Relaxed structures from a DFT study of an O vacancy holding one H in amorphous In-Si oxide (In:Si = 14:1)

They can include metastable forms and reference structures, such as a clean host or a free molecule. Learned potentials proposed many of the starting structures, and made any amorphous part.

A periodic cell (HIn56O91Si4, charge +1), relaxed in r2SCAN:
152
Lattice="12.5708 0 0 0 12.5708 0 0 0 12.5708" pbc="T T T"
O 10.411 0.466 0.19
In 8.571 5.012 0.221
O 10.889 5.192 0.237
O 11.182 7.814 0.187
O 12.242 10.423 0.337
O 1.306 0.325 0.386
In 5.077 3.394 0.882
O 7.612 1.215 1.038
In 2.626 6.469 0.997
Si 10.974 6.547 1.172
O 4.207 10.364 1.24
In 11.865 1.286 1.314
O 6.452 7.337 1.317
In 3.005 12.067 1.278
O 4.564 5.47 1.452
O 3.261 2.504 1.566
O 2.081 8.383 1.649
In 6.678 12.047 1.597
O 9.418 6.705 1.693
H 1.843 5.061 1.828
In 8.328 8.602 1.799
O 8.56 4.237 2.103
O 12.15 6.436 2.225
In 11.776 10.404 2.318
Si 5.558 6.418 2.353
O 7.042 10.14 2.488
O 0.456 2.461 2.595
O 5.971 2.696 2.632
In 8.136 2.309 2.743
O 10.01 9.504 2.666
O 10.24 1.982 2.935
In 4.99 9.54 2.937
O 11.956 12.384 2.913
In 2.24 3.549 3.055
O 4.582 7.439 3.169
Si 1.921 8.672 3.23
O 2.606 12.446 3.202
O 5.448 11.99 3.314
O 6.418 5.601 3.462
O 0.508 9.405 3.599
In 8.6 5.636 3.67
O 8.249 0.197 3.897
In 11.525 3.359 3.869
O 8.212 7.747 3.887
O 3.08 9.617 3.863
O 1.864 7.237 4.047
O 3.751 4.523 4.124
In 0.919 0.676 4.158
In 12.503 6.382 4.212
In 5.68 3.767 4.431
In 10.379 0.246 4.48
In 4.114 0.595 4.457
O 0.784 4.473 4.489
O 10.594 5.156 4.463
In 7.128 11.028 4.563
In 9.904 8.996 4.669
O 2.448 2.086 4.752
O 7.819 3.242 4.804
In 3.572 6.432 4.945
O 5.616 9.553 4.981
O 10.986 10.801 4.992
O 11.919 1.772 5.189
O 11.408 7.704 5.373
O 5.399 1.86 5.478
In 6.927 7.823 5.645
In 7.567 1.281 5.713
In 0.232 10 5.727
O 8.29 9.69 5.756
O 0.993 11.98 5.839
O 8.238 5.981 5.903
In 3.743 9.91 5.901
In 2.014 3.636 6.134
O 5.007 7.158 6.248
O 9.57 1.058 6.305
O 6.801 12.036 6.345
O 3.778 12.05 6.274
In 10.34 6.112 6.479
O 1.986 9.049 6.465
O 5.755 4.304 6.614
O 2.909 5.396 6.656
In 7.882 4.098 6.87
In 11.107 2.207 7.136
O 10.004 4.124 7.345
In 2.011 0.346 7.428
O 0.266 3.601 7.362
In 5.104 2.402 7.544
O 2.885 2.322 7.637
O 9.677 7.825 7.631
O 7.306 2.086 7.716
O 6.985 8.312 7.718
In 4.625 5.732 7.842
O 12.13 6.095 7.798
O 12.254 9.643 7.76
In 5.372 11.754 7.794
In 8.523 9.862 7.876
O 4.234 10.004 8.047
O 12.5 0.912 8.125
O 9.769 11.498 8.172
Si 0.27 4.797 8.456
In 11.805 11.497 8.534
In 1.972 9.257 8.555
In 8.482 0.501 8.839
In 11.44 7.936 8.805
O 1.675 11.375 8.828
O 4.694 0.771 8.927
O 3.449 7.487 8.867
O 7.877 4.748 8.952
In 5.32 8.502 8.961
O 7.045 11.284 8.986
O 4.8 3.906 9.148
O 1.781 4.965 9.059
In 8.086 6.922 9.059
O 10.191 2.017 9.281
In 9.858 4.223 9.598
O 5.939 6.53 9.565
In 2.928 3.17 9.743
O 0.797 7.886 9.701
O 12.019 4.197 9.803
O 10.101 6.432 9.906
O 8.379 8.933 9.851
In 12.127 1.706 10.196
In 6.645 3.66 10.305
O 1.732 1.551 10.358
In 2.356 6.57 10.37
O 7.093 1.61 10.461
O 11.159 9.359 10.509
O 12.088 12.16 10.537
O 8.93 12.095 10.792
In 1.624 11.909 10.916
In 5.236 0.59 10.966
O 5.699 9.072 10.985
In 7.443 10.483 10.994
O 2.036 9.765 11.126
O 8.898 3.486 11.38
In 9.617 8.069 11.364
O 4.345 2.369 11.637
O 2.204 4.223 11.573
O 8.021 6.681 11.622
O 3.595 11.945 11.715
In 0.1 4.686 11.849
In 5.908 6.795 11.766
In 0.291 8.703 11.77
In 10.601 11.161 11.754
In 8.733 1.371 11.876
O 3.799 7.275 11.928
In 3.937 9.623 11.929
O 6.33 4.597 12.146
O 1.056 6.616 12.064
O 12.433 2.602 12.178
O 6.268 11.761 12.159
In 2.114 2.243 12.424
O 8.798 9.697 12.536

A periodic cell (HIn56O91Si4, charge +1), relaxed in HSE06:
152
Lattice="12.5708 0 0 0 12.5708 0 0 0 12.5708" pbc="T T T"
O 10.468 0.523 0.116
O 11.174 7.78 0.133
In 8.582 5.012 0.222
O 10.923 5.173 0.269
O 1.34 0.316 0.37
O 12.172 10.398 0.367
In 5.058 3.421 0.886
In 2.626 6.478 0.971
O 7.694 1.158 1.085
Si 10.978 6.551 1.163
O 4.197 10.333 1.237
In 11.86 1.31 1.325
O 6.449 7.346 1.317
In 2.982 12.003 1.27
O 4.567 5.499 1.434
O 3.229 2.605 1.556
In 6.68 12.039 1.607
O 9.42 6.712 1.674
O 2.096 8.355 1.687
H 1.821 5.103 1.825
In 8.331 8.605 1.806
O 8.571 4.243 2.101
O 12.137 6.511 2.234
Si 5.565 6.421 2.353
In 11.764 10.409 2.354
O 7.036 10.135 2.492
O 0.445 2.471 2.614
O 5.988 2.71 2.603
In 8.143 2.321 2.75
O 10.005 9.498 2.682
O 10.241 1.983 2.949
In 4.995 9.523 2.933
O 11.963 12.396 2.905
In 2.231 3.575 3.072
O 4.605 7.436 3.189
O 2.623 12.509 3.169
Si 1.929 8.665 3.257
O 5.454 11.992 3.313
O 6.431 5.583 3.439
O 0.523 9.42 3.61
In 8.608 5.646 3.659
O 8.26 0.176 3.929
In 11.522 3.354 3.89
O 8.216 7.739 3.896
O 3.09 9.626 3.859
In 0.928 0.711 4.139
O 3.78 4.536 4.092
O 1.864 7.252 4.106
In 12.498 6.384 4.206
In 5.687 3.751 4.419
In 10.383 0.258 4.481
In 4.117 0.592 4.46
O 0.784 4.486 4.498
O 10.59 5.139 4.455
In 7.123 11.02 4.567
In 9.904 8.997 4.678
O 2.444 2.112 4.755
O 7.805 3.206 4.808
In 3.583 6.41 4.947
O 5.617 9.543 4.975
O 10.995 10.805 4.965
O 11.925 1.78 5.2
O 11.369 7.668 5.358
O 5.392 1.857 5.475
In 6.932 7.816 5.646
In 7.576 1.259 5.724
In 0.244 10.06 5.718
O 8.293 9.688 5.761
O 1.009 12.018 5.812
O 8.243 5.959 5.899
In 3.754 9.943 5.885
In 1.992 3.626 6.155
O 5.035 7.107 6.236
O 9.587 1.065 6.294
O 6.776 12.029 6.334
O 3.777 12.062 6.272
O 1.988 9.113 6.447
In 10.326 6.104 6.479
O 5.774 4.271 6.622
O 2.95 5.35 6.654
In 7.889 4.077 6.868
In 11.107 2.192 7.155
In 1.998 0.336 7.428
O 0.256 3.604 7.384
O 9.999 4.115 7.353
In 5.104 2.388 7.54
O 2.875 2.301 7.644
O 9.677 7.828 7.632
O 7.316 2.059 7.718
O 6.987 8.295 7.716
O 12.24 9.673 7.738
In 4.658 5.705 7.829
O 12.106 6.1 7.806
In 5.379 11.752 7.8
In 8.51 9.853 7.884
O 4.273 9.997 8.006
O 12.488 0.884 8.136
O 9.741 11.498 8.188
Si 0.244 4.806 8.47
In 1.972 9.264 8.515
In 11.767 11.493 8.546
In 11.43 7.952 8.794
O 1.724 11.364 8.829
In 8.465 0.493 8.873
O 4.733 0.769 8.929
O 3.437 7.521 8.854
O 7.868 4.733 8.953
In 5.319 8.494 8.951
O 7.049 11.288 8.993
O 4.785 3.881 9.149
O 1.757 4.991 9.059
In 8.08 6.913 9.055
O 10.208 2.012 9.298
In 9.849 4.218 9.601
O 5.927 6.525 9.553
In 2.893 3.183 9.721
O 0.792 7.937 9.678
O 12.001 4.22 9.817
O 10.068 6.433 9.894
O 8.352 8.926 9.851
In 12.118 1.673 10.234
In 6.633 3.658 10.303
In 2.339 6.609 10.34
O 1.729 1.548 10.352
O 7.098 1.621 10.484
O 11.134 9.359 10.499
O 12.109 12.128 10.532
O 8.924 12.092 10.819
In 1.654 11.91 10.899
In 5.237 0.589 10.975
O 5.68 9.084 10.962
In 7.434 10.48 11.001
O 2.009 9.779 11.208
O 8.907 3.49 11.391
In 9.593 8.068 11.354
O 2.199 4.198 11.544
O 8.009 6.669 11.631
O 4.354 2.339 11.678
O 3.614 11.92 11.704
In 0.116 4.679 11.846
In 5.903 6.779 11.767
In 0.261 8.718 11.757
In 10.601 11.173 11.759
In 8.73 1.377 11.892
O 3.801 7.27 11.905
In 3.933 9.614 11.919
O 1.062 6.618 12.03
O 6.317 4.592 12.132
O 12.461 2.6 12.182
O 6.282 11.775 12.17
In 2.137 2.235 12.416
O 8.78 9.679 12.534

A periodic cell (HIn56O91Si4, net moment 1 μB), relaxed in r2SCAN:
152
Lattice="12.5708 0 0 0 12.5708 0 0 0 12.5708" pbc="T T T"
In 8.562 4.995 0.212
O 10.807 5.32 0.203
O 11.176 7.924 0.292
O 12.224 10.504 0.284
O 1.388 0.416 0.37
In 5.165 3.218 0.829
O 4.82 0.995 0.899
In 2.649 6.509 1.027
O 7.899 1.028 1.165
Si 10.944 6.614 1.21
O 4.248 10.419 1.209
In 3.189 12.253 1.195
O 6.45 7.295 1.342
In 11.741 1.363 1.353
O 4.584 5.358 1.458
In 6.396 12.189 1.505
O 2.07 8.439 1.631
O 9.407 6.785 1.762
In 8.329 8.697 1.809
H 1.89 5.09 1.864
O 8.457 4.294 2.117
O 12.133 6.379 2.229
Si 5.534 6.363 2.345
In 11.768 10.408 2.25
O 6.997 10.193 2.428
O 10.297 2.191 2.729
O 0.512 2.358 2.654
O 6.023 2.755 2.664
O 9.983 9.61 2.734
In 8.182 2.315 2.767
In 4.982 9.533 2.899
O 11.812 12.383 2.924
In 2.238 3.527 3.024
O 4.488 7.404 3.068
O 2.634 12.524 3.142
Si 1.918 8.715 3.21
O 5.49 11.981 3.437
O 6.371 5.66 3.555
O 0.501 9.45 3.571
In 8.589 5.69 3.656
In 11.534 3.359 3.896
O 8.209 7.786 3.904
O 3.088 9.625 3.873
O 8.381 0.241 4.046
O 1.835 7.269 4.018
In 0.9 0.63 4.09
O 3.731 4.479 4.12
In 12.504 6.371 4.212
In 4.101 0.549 4.508
In 5.69 3.772 4.465
O 0.779 4.451 4.455
O 10.591 5.162 4.475
In 7.131 11.039 4.52
In 10.395 0.096 4.708
In 9.899 8.987 4.709
O 2.409 2.063 4.764
O 7.848 3.189 4.842
In 3.554 6.436 4.884
O 5.638 9.496 4.934
O 11.779 1.707 5.182
O 11.001 10.728 5.193
O 11.432 7.709 5.365
O 5.364 1.877 5.507
In 6.906 7.801 5.637
In 0.301 9.904 5.727
In 7.535 1.269 5.77
O 8.268 9.705 5.762
O 0.997 11.924 5.754
O 8.238 5.962 5.883
In 3.816 9.864 5.929
In 2.021 3.619 6.127
O 4.962 7.163 6.223
O 3.773 12.016 6.318
O 6.722 12.031 6.317
In 10.336 6.092 6.471
O 2.064 8.99 6.48
O 9.521 0.958 6.585
O 5.756 4.313 6.626
O 2.863 5.414 6.58
In 7.881 4.085 6.88
In 11.148 2.191 7.21
O 0.249 3.603 7.326
In 1.995 0.323 7.36
O 10.001 4.098 7.351
O 2.869 2.3 7.635
In 5.089 2.384 7.587
O 9.69 7.8 7.621
O 12.124 6.088 7.745
O 6.985 8.217 7.725
O 7.288 2.083 7.785
In 4.545 5.732 7.809
O 12.363 9.543 7.774
In 8.541 9.775 7.866
In 5.382 11.765 7.875
O 12.536 0.848 8.04
O 4.299 9.966 8.07
O 9.894 11.297 8.221
Si 0.259 4.797 8.429
In 11.928 11.452 8.432
In 1.983 9.195 8.59
In 8.669 0.394 8.655
In 11.455 7.897 8.811
O 1.717 11.347 8.768
O 7.897 4.743 8.949
O 3.465 7.416 8.906
O 7.154 11.25 8.889
O 4.719 0.791 9.002
O 1.788 4.956 8.974
In 5.334 8.439 8.993
O 4.705 3.947 9.105
In 8.092 6.895 9.097
O 10.237 1.994 9.297
In 9.868 4.205 9.604
O 5.957 6.462 9.63
In 2.821 3.155 9.718
O 0.804 7.781 9.71
O 12.011 4.263 9.791
O 10.107 6.431 9.918
O 8.379 8.9 9.862
In 6.529 3.802 10.246
O 1.541 1.61 10.401
In 2.355 6.483 10.43
In 11.933 1.593 10.52
O 11.17 9.299 10.509
O 12.129 12.04 10.45
O 8.918 12.168 10.716
O 6.854 1.835 10.77
In 7.457 10.493 10.938
In 1.639 11.932 10.855
O 5.708 9.033 10.998
O 2.026 9.723 11.045
In 5.113 0.693 11.159
O 9.015 3.486 11.403
In 9.635 8.059 11.39
O 2.099 4.389 11.517
O 3.585 11.831 11.539
O 4.027 2.567 11.556
In 10.587 11.165 11.648
O 8.032 6.689 11.651
In 8.636 1.397 11.842
In 0.016 4.815 11.83
In 5.912 6.811 11.812
In 0.301 8.721 11.77
In 3.931 9.664 11.897
O 3.801 7.268 11.96
O 6.317 11.745 12.043
O 1.028 6.699 12.14
O 6.348 4.58 12.168
O 10.649 0.723 12.314
O 12.432 2.775 12.33
In 2.019 2.38 12.443
O 8.861 9.749 12.5

A periodic cell (HIn56O91Si4, net moment 1 μB), relaxed in HSE06:
152
Lattice="12.5708 0 0 0 12.5708 0 0 0 12.5708" pbc="T T T"
In 8.574 4.984 0.197
O 10.825 5.294 0.249
O 11.168 7.886 0.232
O 1.47 0.389 0.33
O 12.164 10.471 0.316
In 5.155 3.228 0.817
O 4.854 0.995 0.882
In 2.649 6.495 0.991
O 7.929 1.034 1.191
Si 10.942 6.622 1.208
O 4.245 10.411 1.203
In 3.236 12.26 1.191
O 6.433 7.309 1.338
In 11.663 1.419 1.393
O 4.582 5.377 1.439
In 6.421 12.202 1.509
O 2.094 8.393 1.658
H 1.885 5.087 1.846
O 9.414 6.812 1.764
In 8.341 8.713 1.81
O 8.453 4.323 2.106
O 12.131 6.446 2.234
Si 5.532 6.365 2.341
In 11.765 10.432 2.289
O 6.997 10.191 2.429
O 6.024 2.782 2.642
O 0.488 2.371 2.668
O 9.991 9.603 2.743
O 10.271 2.244 2.751
In 8.166 2.357 2.764
In 4.99 9.517 2.885
O 11.803 12.412 2.925
O 2.66 0.021 3.121
In 2.215 3.537 3.053
O 4.505 7.403 3.086
Si 1.933 8.7 3.225
O 5.509 11.999 3.431
O 6.378 5.648 3.534
In 8.591 5.71 3.644
O 0.521 9.458 3.57
In 11.524 3.364 3.935
O 8.206 7.788 3.916
O 3.102 9.626 3.863
O 8.4 0.215 4.083
In 0.906 0.654 4.063
O 3.748 4.489 4.075
O 1.833 7.278 4.068
In 12.495 6.378 4.207
In 4.107 0.547 4.512
In 5.686 3.769 4.457
O 0.763 4.462 4.474
O 10.58 5.159 4.472
In 7.126 11.035 4.523
In 10.395 0.089 4.746
In 9.897 8.987 4.713
O 2.385 2.089 4.776
O 7.828 3.16 4.843
In 3.558 6.412 4.876
O 5.639 9.492 4.924
O 11.752 1.708 5.194
O 11.019 10.724 5.162
O 11.393 7.679 5.354
O 5.347 1.883 5.5
In 6.903 7.796 5.636
In 0.321 9.95 5.716
O 1.037 11.938 5.698
In 7.532 1.257 5.775
O 8.273 9.707 5.765
O 8.238 5.944 5.881
In 3.83 9.892 5.911
In 1.991 3.603 6.163
O 4.978 7.119 6.201
O 3.774 12.022 6.316
O 6.695 12.034 6.302
In 10.322 6.082 6.471
O 2.075 9.044 6.466
O 9.518 0.946 6.617
O 5.761 4.294 6.627
O 2.884 5.372 6.568
In 7.877 4.072 6.88
In 11.153 2.168 7.237
In 1.982 0.3 7.347
O 0.236 3.594 7.367
O 9.991 4.086 7.36
In 5.084 2.378 7.579
O 9.694 7.796 7.626
O 2.858 2.275 7.651
O 6.986 8.198 7.721
O 12.364 9.554 7.749
O 7.286 2.077 7.772
In 4.55 5.719 7.79
O 12.107 6.083 7.755
In 8.541 9.753 7.868
In 5.396 11.762 7.879
O 12.532 0.777 7.978
O 4.34 9.959 8.038
O 9.898 11.266 8.223
Si 0.237 4.802 8.456
In 11.919 11.426 8.477
In 8.693 0.367 8.646
In 1.982 9.203 8.554
In 11.455 7.905 8.799
O 1.736 11.334 8.777
O 3.473 7.415 8.884
O 7.176 11.252 8.88
O 4.769 0.792 8.993
O 7.888 4.727 8.956
O 1.768 4.964 8.991
In 5.336 8.429 8.99
O 4.685 3.945 9.095
In 8.086 6.883 9.094
O 10.28 1.985 9.308
In 9.857 4.194 9.604
O 5.965 6.466 9.637
In 2.803 3.156 9.724
O 0.817 7.825 9.683
O 11.989 4.299 9.818
O 10.076 6.431 9.908
O 8.353 8.891 9.862
In 6.495 3.814 10.235
O 1.507 1.621 10.394
In 2.344 6.511 10.405
O 11.163 9.298 10.494
O 12.142 12.035 10.475
In 11.91 1.572 10.593
O 8.934 12.18 10.712
O 6.845 1.873 10.805
In 7.458 10.497 10.93
In 1.671 11.941 10.856
O 5.69 9.048 10.982
O 2.007 9.745 11.112
In 5.13 0.698 11.159
O 9.055 3.47 11.418
In 9.62 8.058 11.372
O 2.075 4.366 11.529
O 3.633 11.817 11.493
O 4.012 2.557 11.554
O 8.032 6.683 11.675
In 10.583 11.162 11.664
In 8.616 1.391 11.85
In 0.017 4.807 11.845
In 5.913 6.807 11.816
In 0.284 8.731 11.764
O 3.801 7.249 11.929
In 3.928 9.671 11.889
O 6.372 11.774 12.048
O 1.03 6.701 12.103
O 6.341 4.578 12.155
O 10.64 0.721 12.339
In 2.01 2.368 12.438
O 12.428 2.762 12.361
O 8.86 9.746 12.487

A periodic cell (HIn56O91Si4, charge -1), relaxed in r2SCAN:
152
Lattice="12.5708 0 0 0 12.5708 0 0 0 12.5708" pbc="T T T"
In 8.617 4.984 0.236
O 10.84 5.381 0.21
O 1.379 0.432 0.336
O 12.229 10.536 0.264
O 11.191 7.987 0.355
In 5.156 3.215 0.829
O 4.845 0.997 0.861
In 2.656 6.617 1.026
O 7.926 1.002 1.167
Si 10.971 6.653 1.244
O 4.234 10.452 1.194
In 3.177 12.298 1.169
In 11.803 1.34 1.352
O 6.456 7.294 1.404
O 4.604 5.327 1.477
In 6.394 12.184 1.488
O 2.026 8.534 1.625
O 9.448 6.791 1.833
In 8.322 8.677 1.797
H 1.873 5.365 1.994
O 8.384 4.317 2.142
In 11.718 10.369 2.21
O 12.16 6.415 2.254
Si 5.519 6.348 2.365
O 6.981 10.171 2.409
O 10.315 2.289 2.593
O 6.048 2.725 2.649
In 2.283 3.539 2.638
O 0.539 2.242 2.759
In 8.209 2.307 2.76
O 9.933 9.618 2.763
In 4.944 9.562 2.893
O 11.74 12.331 2.934
O 4.412 7.381 3.013
O 2.641 0.019 3.119
Si 1.881 8.75 3.214
O 5.483 11.943 3.425
O 6.289 5.663 3.63
O 0.46 9.473 3.573
In 8.582 5.671 3.683
In 11.556 3.314 3.877
O 8.175 7.755 3.915
O 3.063 9.635 3.893
O 1.809 7.302 4.02
O 8.389 0.219 4.061
In 0.853 0.521 4.106
O 3.598 4.236 4.164
In 12.522 6.313 4.231
O 0.804 4.393 4.346
In 5.659 3.701 4.444
O 10.599 5.134 4.493
In 7.126 11.005 4.511
In 4.081 0.439 4.565
In 9.861 8.928 4.717
O 7.834 3.159 4.845
In 3.513 6.324 4.765
In 10.375 12.567 4.777
O 5.634 9.451 4.908
O 11.673 1.662 5.171
O 2.273 1.622 5.265
O 10.927 10.641 5.287
O 11.45 7.695 5.361
O 5.33 1.829 5.51
In 6.862 7.752 5.637
In 0.252 9.777 5.749
In 7.516 1.24 5.776
O 8.229 9.659 5.776
O 0.866 11.793 5.768
O 8.232 5.94 5.89
In 2.039 3.552 5.998
In 3.828 9.684 5.969
O 4.864 7.16 6.142
O 3.773 11.855 6.322
O 6.697 11.998 6.3
O 2.744 5.413 6.469
In 10.34 6.065 6.477
O 2.04 8.915 6.536
O 9.49 0.913 6.639
O 5.71 4.317 6.578
In 7.849 4.072 6.884
In 1.987 0.393 7.19
In 11.135 2.203 7.194
O 0.248 3.625 7.24
O 9.985 4.082 7.349
In 5.08 2.379 7.601
O 9.705 7.781 7.625
O 2.91 2.372 7.708
In 4.399 5.696 7.704
O 12.118 6.09 7.737
O 6.968 8.143 7.728
O 7.265 2.101 7.758
O 12.368 9.548 7.822
In 8.554 9.749 7.864
In 5.36 11.698 7.867
O 12.563 0.899 7.98
O 4.3 9.876 8.132
O 9.924 11.258 8.27
In 11.971 11.511 8.344
Si 0.282 4.787 8.374
In 1.978 9.273 8.623
In 8.691 0.369 8.66
O 1.746 11.434 8.703
In 11.48 7.888 8.824
O 1.802 4.974 8.912
O 3.542 7.289 8.908
O 7.17 11.224 8.869
O 4.79 0.757 8.989
O 7.916 4.724 8.956
O 4.707 4.017 9.076
In 8.128 6.877 9.109
In 5.36 8.35 9.054
O 10.255 1.986 9.301
In 9.882 4.18 9.603
In 2.819 3.187 9.717
O 0.853 7.788 9.697
O 12.039 4.253 9.752
O 6.078 6.451 9.788
O 10.121 6.42 9.939
O 8.397 8.886 9.862
In 6.467 3.894 10.255
O 1.538 1.666 10.443
In 2.371 6.465 10.433
O 12.146 12.066 10.39
O 11.194 9.278 10.523
In 11.946 1.629 10.56
O 8.915 12.188 10.721
O 6.886 1.918 10.778
In 1.67 12.019 10.786
In 7.477 10.492 10.932
O 5.734 9.052 11.021
O 2.046 9.766 10.986
In 5.155 0.728 11.135
In 9.667 8.071 11.413
O 4.07 2.6 11.497
O 9.141 3.486 11.456
O 2.12 4.465 11.457
O 3.6 11.873 11.511
In 10.62 11.192 11.591
In 8.659 1.425 11.848
In 0.025 4.843 11.803
O 8.095 6.736 11.796
In 0.332 8.755 11.774
In 5.959 6.831 11.886
In 3.952 9.728 11.862
O 3.826 7.319 11.982
O 6.326 11.752 12.019
O 1.024 6.742 12.137
O 6.396 4.59 12.21
O 10.691 0.739 12.296
O 12.466 2.827 12.364
In 2.081 2.45 12.514
O 8.872 9.767 12.5

A periodic cell (HIn56O91Si4, charge -1), relaxed in HSE06:
152
Lattice="12.5708 0 0 0 12.5708 0 0 0 12.5708" pbc="T T T"
In 8.635 4.975 0.228
O 1.465 0.407 0.293
O 10.861 5.349 0.261
O 11.183 7.948 0.295
O 12.18 10.503 0.293
In 5.151 3.226 0.81
O 4.875 0.999 0.85
In 2.656 6.613 0.989
O 7.948 1.018 1.195
Si 10.975 6.661 1.244
O 4.236 10.441 1.187
In 3.227 12.301 1.166
In 11.718 1.4 1.395
O 6.432 7.317 1.414
O 4.597 5.345 1.461
In 6.42 12.197 1.497
O 2.048 8.504 1.639
In 8.334 8.686 1.789
O 9.472 6.821 1.864
H 1.856 5.381 1.977
O 8.398 4.346 2.136
In 11.719 10.394 2.248
O 12.174 6.482 2.253
Si 5.512 6.348 2.366
O 6.984 10.164 2.413
O 10.287 2.324 2.647
O 6.044 2.761 2.627
In 2.276 3.544 2.628
O 0.512 2.264 2.762
In 8.187 2.353 2.762
O 9.942 9.609 2.759
In 4.952 9.547 2.883
O 11.741 12.36 2.929
O 4.419 7.377 3.034
O 2.671 0.087 3.1
Si 1.892 8.736 3.219
O 5.493 11.946 3.419
O 6.296 5.645 3.606
O 0.476 9.473 3.568
In 8.587 5.697 3.672
In 11.551 3.322 3.922
O 8.168 7.76 3.932
O 3.073 9.634 3.88
O 1.807 7.306 4.05
O 8.395 0.181 4.099
In 0.868 0.543 4.075
O 3.601 4.242 4.127
In 12.511 6.325 4.221
In 5.647 3.694 4.439
O 0.787 4.406 4.364
O 10.593 5.137 4.491
In 7.115 10.995 4.521
In 4.087 0.432 4.569
In 9.857 8.935 4.712
In 10.373 0.002 4.798
O 7.811 3.122 4.843
In 3.506 6.303 4.751
O 5.623 9.445 4.909
O 11.652 1.664 5.184
O 10.944 10.646 5.243
O 2.255 1.636 5.272
O 11.418 7.679 5.351
O 5.315 1.826 5.501
In 6.852 7.743 5.634
In 0.262 9.815 5.737
O 0.925 11.79 5.689
In 7.506 1.22 5.782
O 8.235 9.659 5.782
O 8.234 5.919 5.886
In 2.004 3.539 6.02
In 3.821 9.72 5.953
O 4.885 7.095 6.112
O 3.771 11.864 6.327
O 6.663 11.992 6.294
O 2.749 5.376 6.45
In 10.329 6.055 6.474
O 2.044 8.96 6.535
O 5.712 4.286 6.575
O 9.482 0.904 6.662
In 7.847 4.053 6.877
In 1.962 0.38 7.165
In 11.132 2.182 7.216
O 0.23 3.609 7.276
O 9.978 4.07 7.35
In 5.076 2.362 7.598
O 9.711 7.771 7.633
O 7.261 2.093 7.743
O 2.908 2.352 7.721
In 4.396 5.659 7.666
O 12.098 6.081 7.745
O 6.963 8.124 7.722
O 12.362 9.564 7.801
O 12.546 0.828 7.91
In 8.548 9.731 7.865
In 5.362 11.681 7.879
O 4.313 9.853 8.118
O 9.92 11.232 8.262
Si 0.259 4.784 8.395
In 11.952 11.491 8.407
In 1.964 9.315 8.604
In 8.708 0.34 8.65
O 1.745 11.444 8.717
In 11.491 7.892 8.81
O 7.914 4.712 8.948
O 1.781 4.967 8.918
O 3.599 7.212 8.903
O 7.185 11.223 8.862
O 4.833 0.749 8.985
O 4.703 4.009 9.07
In 8.139 6.871 9.084
In 5.365 8.324 9.059
O 10.296 1.984 9.312
In 9.873 4.168 9.6
In 2.806 3.183 9.719
O 0.886 7.818 9.652
O 12.016 4.287 9.777
O 6.142 6.467 9.837
O 10.089 6.418 9.94
O 8.378 8.881 9.859
In 6.453 3.922 10.249
O 1.5 1.681 10.435
In 2.369 6.468 10.406
O 12.149 12.069 10.427
O 11.2 9.273 10.504
In 11.923 1.617 10.629
O 8.933 12.207 10.71
O 6.866 1.961 10.814
In 1.698 12.041 10.796
In 7.474 10.498 10.924
O 5.716 9.081 11.002
O 2.027 9.786 11.018
In 5.167 0.732 11.136
In 9.657 8.075 11.391
O 4.045 2.586 11.499
O 9.158 3.475 11.461
O 2.104 4.463 11.455
O 3.647 11.855 11.469
In 10.611 11.191 11.621
In 0.028 4.84 11.816
In 0.32 8.764 11.766
In 8.627 1.419 11.854
In 5.977 6.837 11.907
O 8.115 6.762 11.892
In 3.94 9.726 11.857
O 3.833 7.314 11.962
O 6.392 11.795 12.027
O 1.028 6.752 12.095
O 6.394 4.595 12.204
O 10.672 0.74 12.33
O 12.46 2.819 12.391
In 2.074 2.442 12.518
O 8.884 9.782 12.479
